r²SCAN+rVV10 predicts that the band of the Si-N stretch of NH2 bonded to Si (mixed with the motion of the slab's own bonds; 7 modes per cell) at the reacting site before the step N-H* + HfI4 → N-HfI3* + HI on NH2/NH-terminated β-Si3N4(0001) (6.0 NH2 nm⁻², 6.0 NH nm⁻²) (1.5 nm² cell) has a mean length of the stretching bonds of 1.728 Å and a Cartesian force constant between the bond's two atoms (along the bond) of 20.2 eV/Å².
PBEsol predicts that the band of the C-H stretch of CH2 bonded to C and N (the higher in wavenumber of 2 such; one mode per cell) at the reacting site before the step O-Hf(NEtMe)(OH)2* + H2O → O-Hf(OH)3* + HNEtMe (earlier: Hf(NEtMe)4 binds at O-H and loses NEtMe as HNEtMe, then H2O replaces the grafted group's NEtMe with OH, releasing HNEtMe (twice)) on α-cristobalite SiO2(101) with 4.9 single silanols per nm² (1.6 nm² cell) has a mean length of the stretching bonds of 1.105 Å.
PBEsol predicts that the band of the Mo-O stretch of O bonded to Ga and Mo (mixed with the Ga-O stretch of O bonded to Ga and Mo; bend of OH bonded to two Zn; one mode per cell) at the reacting site before the step O-MoO2Cl* + H2O → O-MoO2(OH)* + HCl (earlier: MoO2Cl2 binds at O-H and loses Cl as HCl) on a-InGaZnO4 surface at a coverage of 6.9 OH/nm² (1.2 nm² cell) (remark: one small patch, and a learned potential made the glass) has a mean length of the stretching bonds of 1.826 Å.
PBEsol gives the band of the O-H stretch of weakly hydrogen-bonded OH bonded to two Hf (the lower in wavenumber of 2 such; one mode per cell) at the reacting site before the step O-HfCl3* + H2O → O-HfCl2(OH)* + HCl (earlier: HfCl4 binds at O-H and loses Cl as HCl) on a-HfO2 surface at a coverage of 6.7 OH/nm² (1.2 nm² cell) (remark: one small patch, and a learned potential made the glass) a mean length of the stretching bonds of 0.984 Å.
PBEsol predicts that the band of the O-H stretch of weakly hydrogen-bonded OH bonded to Al (3 modes per cell) at the reacting site before the step O-H* + Hf(NMe2)4 → O-Hf(NMe2)3* + HNMe2 on AlN(10-10) with all Al on-top sites singly occupied by OH and all N on-top sites by H (0.9 nm² cell) has a mean length of the stretching bonds of 0.977 Å.
PBEsol gives the band of the antisymmetric Si-C stretch of C bonded to four Si (mixed with the Si-Cl stretch of Cl bonded to Si; the lower in wavenumber of 2 such; one mode per cell) at the reacting site after the step SiH2Cl2(g) → SiH2Cl* + Cl* (at the two atoms of one dimer (bare Si and bare C)) on otherwise H-passivated Si(001)-(2×1) surface (2.4 nm² cell) (remark: the product may have lower forms) a mean length of the stretching bonds of 1.979 Å.
rev-vdW-DF2 predicts that the band of the In-O stretch of O bonded to In and Mo (mixed with the Mo-Cl stretch of Cl bonded to Mo; one mode per cell) at the reacting site after the step O-H* + MoO2Cl2 → O-MoO2Cl* + HCl on (111)-oriented bixbyite In2O3 with a hydroxylated surface (bridging OH: 3.4 nm⁻²) (1.8 nm² cell) (remark: the product may have lower forms) has a mean length of the stretching bonds of 2.346 Å.
rev-vdW-DF2 gives the band of the antisymmetric Mo-C stretch of C bonded to three Mo, O and W (the 3rd highest in wavenumber of 3 such; one mode per cell) at the reacting site after the step W(CO)6 → W(CO)5* + CO* on clean Mo(110) surface (1.1 nm² cell) (remark: the product may have lower forms) a mean length of the stretching bonds of 2.215 Å.
PBEsol gives the band of the C-H stretch of CH2 bonded to C and Ru (the lower in wavenumber of 2 such; one mode per cell) at the reacting site after the step Pt(MeCp)Me3 → C9H15Pt* + H* (Pt(MeCp)Me3 dissociates at a C-H bond of the ring's methyl) on Ru(0001) surface with a (2×2) overlayer of O in hcp hollows at 0.25 ML coverage (1.0 nm² cell) (remark: the product may have lower forms) a mean length of the stretching bonds of 1.114 Å.
r²SCAN+rVV10 gives the band of the antisymmetric C-H stretch of CH3 bonded to N (the higher in wavenumber of 2 such; one mode per cell) at the reacting site after the step SiMe3(NMe2) → SiMe3* + NMe2* on hexagonal-phase La2O3(0001), bare (1.2 nm² cell) (remark: the product may have lower forms) a mean length of the stretching bonds of 1.097 Å and a Cartesian force constant between the bond's two atoms (along the bond) of 28.1 eV/Å².
rev-vdW-DF2 predicts that the band of the symmetric Si-C stretch of CH3 bonded to Si (one mode per cell) at the reacting site after the step SiHMe3 → SiMe3* + H* on clean Ir(111) surface (1.0 nm² cell) (remark: the product may have lower forms) has a mean length of the stretching bonds of 1.891 Å.